First-principles data

vdW-DF-cx gives CdCoF4 (Cmmm) (remark: without LO-TO splitting) a highest-frequency Γ mode without LO–TO splitting of 483 cm-1.
PBE gives Co2Fe2Ni7Pt (Pmm2) (biaxially strained by +3% in the (001) plane) an a-axis lattice constant of 3.678 angstrom, a length of lattice vector b of 3.735 angstrom, a lattice parameter c of 10.22 angstrom, a D_calc of 9.883 g/cc, an average distance from each atom to its closest neighbor of 2.486 angstrom and a minimum distance from Co to its nearest neighbors of 2.462 angstrom.